DFT results

Bi on the Te site (site 1 of 2) in monoclinic SrCa5Te6 [C2/m] (substitution level 1/18) was studied in GGA-PBEsol, where its substitution energy equals 2.61 eV.
As on the O site (next to 2 Ge and 1 Si) in orthorhombic GeSiO4 [Cmmm] (substitution level 1/32) was studied in GGA-PBEsol, where its substitution energy equals 9.45 eV.
Tl on the In site in rhombohedral Ti5In2N3 [R-3m] (substitution level 1/8) was studied in GGA-PBEsol, where its substitution energy equals 0.47 eV.
Co on the In site (3-fold site) in rhombohedral In3Se4 [R-3m] (substitution level 1/12) was studied in HSE (remark: doubtful: it includes the strain energy of another functional's geometry), where its substitution energy equals -0.14 eV.
In on the Mg site in hexagonal Mg2Ga [P6_3/mmc] (substitution level 1/36) was studied in r2SCAN+D3(BJ)-ATM (remark: doubtful), where its substitution energy equals -0.20 eV.
W on the Ta site (site 1 of 2) in orthorhombic TaIr [Pmma] (substitution level 1/12) was studied in MS-PBEl (remark: doubtful: it includes the strain energy of another functional's geometry), where its substitution energy equals 0.60 eV.
Sn on the Ge site in hexagonal dinickel germanide [P6_3/mmc] (substitution level 1/12) was studied in LDA (remark: doubtful: it includes the strain energy of another functional's geometry), where its substitution energy equals 0.81 eV.
Ag on the Pd site in CsCl-type PdCu (substitution level 1/16) was studied in HSE, where its substitution energy equals 0.17 eV.
Within r²SCAN, Au on the In site in hexagonal Ni3In (substitution level 1/6) (remark: doubtful) is found to have a substitution energy of 0.87 eV.
Fe on the Ni site in tetragonal W6PtNi [P4/mmm] (substitution level 1/4) was studied in PET-OMat-S (machine-learned potential), where its substitution energy equals 0.51 eV.
Within PET-OMat-S (machine-learned potential), Cl substituting for Se (3-fold site) in LaCuSe2 [P21/c] (1 in 16) is found to have a substitution energy of -0.45 eV.
Within GGA-PBEsol, P on the Ti site in macedonite (lead titanate) (substitution level 1/8) (remark: doubtful) is found to have a substitution energy of 4.89 eV.
Within optB88-vdW, Bi on the Sn site in tetragonal Sr2Ni4SnAs3 [P-4m2] (substitution level 1/4) (remark: doubtful: it includes the strain energy of another functional's geometry) is found to have a substitution energy of 0.57 eV.
La substituting for Hf in Hf3TiS8 [R-3m] (1 in 12) was studied in vdW-DF-C09 (remark: doubtful: it includes the strain energy of another functional's geometry), where its substitution energy equals 1.31 eV.
Si substituting for Al (site 1 of 2) in Ga4Al2N3P3 [P2] (1 in 8) was studied in GGA-PBEsol, where its substitution energy equals 0.62 eV.
Within SCAN+rVV10, Sn on the Bi site in tetragonal AgBiF4 [I4_1md] (substitution level 1/4) is found to have a substitution energy of 0.11 eV.
Within r2SCAN+SOC, Sb on the Ge site in hexagonal Mg4Ir2GeSi [P-6m2] (substitution level 1/4) (remark: doubtful: it includes the strain energy of another functional's geometry) is found to have a substitution energy of 0.48 eV.
Within optB88-vdW, Sn on the As site (site 4 of 4) in monoclinic In7GaAs8 [P2] (substitution level 1/16) (remark: doubtful) is found to have a substitution energy of 1.18 eV.
Within r2SCAN+D3(BJ), Bi on the Ta site in monoclinic ZrTi2TaN4 [P2/m] (substitution level 1/4) is found to have a substitution energy of 6.60 eV.
Te on the P site (site 1 of 5) in monoclinic GaAl5P5As [Pm] (substitution level 1/10) was studied in GGA-PBEsol, where its substitution energy equals 1.36 eV.
Au on the Ag site in tetragonal TiAg2Al9 [P4/mmm] (substitution level 1/8) was studied in GGA-PBEsol, where its substitution energy equals -0.68 eV.
Within r²SCAN, Na on the K site in cubic Cs2KRhF6 [Fm-3m] (substitution level 1/4) is found to have a substitution energy of 0.34 eV.
Within HSE, Pb on the Zr site (site 3 of 4) in tetragonal HfZr4CN4 [I4mm] (substitution level 1/20) is found to have a substitution energy of 7.42 eV.
Mn substituting for Ni (next to 4 Al and 8 Ni) in Ni5Al3 [Cmmm] (1 in 20) was studied in GGA-PBEsol, where its substitution energy equals 0.76 eV.
In on the Cd site in tetragonal Cs3CdCl5 [I4/mcm] (substitution level 1/4) was studied in r2SCAN+D3(BJ)-ATM (remark: doubtful: it includes the strain energy of another functional's geometry), where its substitution energy equals 1.29 eV.
Si on the B site (site 3 of 5) in triclinic GaB5P6 [P1] (substitution level 1/10) was studied in GGA-PBEsol (remark: doubtful: it relaxed to a cell whose proportions differ from the given one's by over 8%), where its substitution energy equals 1.43 eV.
Within SevenNet-l3i5 (machine-learned potential), In on the Sn site in orthorhombic Na2SnBr4 [Cmmm] (substitution level 1/4) is found to have a substitution energy of 0.11 eV.
Cd on the Hg site (site 5 of 5) in monoclinic Hg5SeTe4 [Cm] (substitution level 1/15) was studied in PET-OMat-S+D3(BJ) (machine-learned potential), where its substitution energy equals -0.50 eV.
Within PET-OMat-S (machine-learned potential), As on the Sb site (site 1 of 2) in tetragonal Sc8BiSb5 [I-4] (substitution level 1/10) is found to have a substitution energy of -0.56 eV.
Within SG4, Zn on the In site (site 2 of 3) in monoclinic In3Al2N3P2 [Cm] (substitution level 1/9) (remark: doubtful: it includes the strain energy of another functional's geometry) is found to have a substitution energy of 0.02 eV.
Sb on the Sn site in hexagonal NpIrSn [P-62m] (substitution level 1/9) was studied in LDA (remark: doubtful: it includes the strain energy of another functional's geometry), where its substitution energy equals 0.02 eV.
Within GGA-PBEsol, Se on the Bi site in a sheet of CuZnBi (substitution level 1/8) is found to have a substitution energy of -0.56 eV.